With PBEsol, we obtain for orthorhombic LiN (Immm) a phonon-limited (1/ρ)(dρ/dT) at T = 300 K of 0.44 % per K.
Calculations on hexagonal ScTe (P6_3/mmc) with PBEsol yield a phonon-limited (1/ρ)(dρ/dT) at T = 300 K of 0.36 % per K.
With PBEsol, we obtain for tetragonal Al2Pt5Sc (I4/mmm) a phonon-limited (1/ρ)(dρ/dT) at T = 300 K of 0.35 % per K.
Calculations on AgTaS2 (P63/mmc) with PBEsol yield a phonon-limited (1/ρ)(dρ/dT) at T = 300 K of 0.34 % per K.
Calculations on orthorhombic AlYC (Cmcm) with PBEsol yield a phonon-limited (1/ρ)(dρ/dT) at T = 300 K of 0.46 % per K.
With PBEsol, we obtain for tetragonal Zr2SiAsPo2 (P-4m2) a phonon-limited (1/ρ)(dρ/dT) at T = 300 K of 0.38 % per K.
With PBEsol, we obtain for rhombohedral In3Te4 (R-3m) a phonon-limited (1/ρ)(dρ/dT) at T = 300 K of 0.34 % per K.
Calculations on B2 CaCd (Pm-3m) with PBEsol yield a phonon-limited (1/ρ)(dρ/dT) at T = 300 K of 0.34 % per K and an electron–phonon resistivity ρ_e-ph at 300 K times mass density of 50.4 μΩ cm g/cm³.
With PBEsol, we obtain for FeB-type PtY a phonon-limited (1/ρ)(dρ/dT) at T = 300 K of 0.35 % per K.
With PBEsol, we obtain for ThRu2Si2 (I4/mmm) a phonon-limited (1/ρ)(dρ/dT) at T = 300 K of 0.37 % per K.
With PBEsol, we obtain for orthorhombic AlGaCuIr (Cmme) a phonon-limited (1/ρ)(dρ/dT) at T = 300 K of 0.37 % per K.
Calculations on tetragonal AgHf (P4/nmm) with PBEsol yield a phonon-limited (1/ρ)(dρ/dT) at T = 300 K of 0.35 % per K.
Calculations on MgTi2C (P63/mmc) with PBEsol yield a phonon-limited (1/ρ)(dρ/dT) at T = 300 K of 0.42 % per K.
With PBEsol, we obtain for cubic Co4Ca3Si4 (I-43m) a phonon-limited (1/ρ)(dρ/dT) at T = 300 K of 0.40 % per K.
With PBEsol, we obtain for cubic LaH2 a phonon-limited (1/ρ)(dρ/dT) at T = 300 K of 0.39 % per K and an electron–phonon resistivity ρ_e-ph at 300 K times mass density of 81.9 μΩ cm g/cm³.
Calculations on orthorhombic CdAg6Sb (Pmm2) with PBEsol yield a phonon-limited (1/ρ)(dρ/dT) at T = 300 K of 0.34 % per K.